Simulation summary

1. monoclinic ordered CdS<sub>0.25</sub>Se<sub>0.75</sub> (No. 6), +1.6% biaxial strain in the (001) plane, other dimensions held: revTPSS E(ε) − E(0) 4.185 meV per atom, direction-averaged in-plane stress σ<sub>ip</sub> (positive for tension) 1.633 GPa
2. tetragonal Zr<sub>2</sub>AgAs<sub>4</sub> (No. 115): HSE B<sub>0</sub> 99 GPa
3. tetragonal Cu<sub>4</sub>SO<sub>3</sub> (No. 121): GGA-PBEsol formation energy per atom -0.44 eV atom⁻¹
4. monoclinic NaInSTe (No. 9): HSE (remark: without LO-TO splitting) highest optical phonon frequency at Γ 317 cm⁻¹
5. Ca3NF3 (Pm-3m): LDA average electron effective mass 0.48 m_0
6. anticotunnite dilithium sulfide, -1.5% biaxial strain in the (100) plane: DD-r2SCANH theoretical minimum direct band gap 6.203 eV
7. In3Ga3AlSb7 (R3m): SevenNet-l3i5 (machine-learned potential) (remark: without LO-TO splitting) highest optical phonon frequency at Γ 259 cm⁻¹
8. tetragonal LaIr<sub>2</sub>Al<sub>2</sub>B (No. 123): MS-PBEl volume 16.8 Å3/atom
9. cubic BeHg<sub>3</sub>Te<sub>4</sub> (No. 215): HISS+SOC volume 30.8 Å3/atom
10. KC2O2 (C2/m): GGA-PBEsol theoretical band-gap energy 2.68 eV
11. monoclinic SnPbZn<sub>2</sub>SeTe<sub>3</sub> (No. 6): r2SCAN50+SOC volume 31.1 Å3/atom
12. PtS (P42/mmc): CHGNet 0.3.0 (machine-learned potential) min. optical phonon freq. at Γ (imag. as negative) -142.2 cm⁻¹
13. rhombohedral BaSrBiBr (No. 166): rev-vdW-DF2 G<sub>VRH</sub> 10.40 GPa, aggregate Young's modulus Y (VRH) 27.39 GPa, C<sub>11</sub> 38.50 GPa, C<sub>12</sub> 21.63 GPa, C<sub>13</sub> 18.83 GPa, C<sub>33</sub> 31.51 GPa
14. tetragonal MgZrGa<sub>2</sub> (No. 123): GGA-PBEsol B<sub>0</sub> 93 GPa
15. tetragonal Mg<sub>2</sub>Hf<sub>2</sub>Zr (No. 139): r²SCAN unit-cell parameter a 3.166 Å, c-axis length 22.27 Å, ρ<sub>calc</sub> 7.391 g cm⁻³, average nearest-neighbor distance 3.137 Å
16. orthorhombic dialuminum trisulfide (No. 44): r²SCAN B<sub>0</sub> 36 GPa